Simulation summary

[EV93] Al3ZnSc3Ge2 [P31m], neutral point defect Sc_i, 27 atoms per supercell: electronic density of states near the Fermi level (within about 0.4 eV) = 0.527 states/eV per atom